According to AFQMC on cohesion (against r2SCAN+rVV10), Mg$_3$Be$_4$As$_4$Se in R$\bar{3}$m has a ΔE$_{coh}$ (AFQMC − DFT) of -0.21 eV atom⁻¹.